Simulation summary

Calculations on ordered CaAuP0.5Sb0.5 (space group P3m1, No. 156) with GGA-PBEsol yield a computed band gap of 0.00 eV.
With HSE12s, we obtain for Ba8Ir4Al3Ga (space group R3m) a computed band gap of 0.00 eV.
Calculations on the (11-20) facet of RuNiCu2 (space group R3m, No. 160) (5.1 Å thick) with HSE03 yield a computed band gap of 0.00 eV.
Calculations on the (001) facet of Ag2Zn3Ga2 (space group C2/m, No. 12) (13.0 Å thick) with HSE yield a computed band gap of 0.00 eV.
Calculations on a film with its surfaces parallel to the (101) planes of BaCo2N2 (thickness ≈ 8 Å, indices referred to the ordered cell, Fe substituted for the outermost Co) with GGA-PBEsol yield a computed band gap of 0.00 eV.
Calculations on HgZn2S3 (space group P3m1, No. 156) with HSE yield a computed band gap of 1.71 eV.
Calculations on SnGeSeTe (space group R3m) with HSE yield a computed band gap of 0.41 eV.
Calculations on SrInSn4 (space group Immm) with GGA-PBEsol yield a computed band gap of 0.00 eV.
Calculations on Ti2HfMoC4 (space group C2/m) with HSE yield a computed band gap of 0.00 eV.
With HSE, we obtain for the (110) facet of MnFe2Ni (space group P4mm, No. 99) (5.2 Å thick) a computed band gap of 0.00 eV.
With HISS+SOC, we obtain for the (001) facet of SnS (space group P4/nmm, No. 129) (17.2 Å thick) a computed band gap of 1.37 eV. Experiment gives bulk SnS (orthorhombic, Pnma) a band gap of 1.1 eV (approximate).
Calculations on AlP3 (space group R-3m, No. 166) with HSE yield a computed band gap of 0.00 eV.
With GGA-PBEsol, we obtain for ordered MgHf0.25Zr0.75Ni2 (space group I4/mmm, No. 139) a computed band gap of 0.00 eV.
With GGA-PBEsol, we obtain for the (001) facet of V3SiC (space group Pnma, No. 62) (5.6 Å thick) a computed band gap of 0.00 eV.
With TM, we obtain for a film with its surfaces parallel to the (100) planes of CrB (~9 Å thick, outermost Cr replaced by W) a computed band gap of 0.00 eV.
Calculations on ScRuCoP2 (space group I-4m2) with HSE yield a computed band gap of 0.00 eV.